First-principles data

In4Se3S [P3m1, no. 156]; LDA; cell volume per atom 27.5 Å³/atom
BaSrTi2O6 [Fm-3m, no. 225], 7.5 GPa; rigid-ion Morse (force field); cell volume per atom 12.0 Å³/atom
Ta3Nb2C5 [Cm]; PBEsol; cell volume per atom 11.3 Å³/atom
Na4PNF2 [P3m1], at 3 GPa; LDA; cell volume per atom 13.9 Å³/atom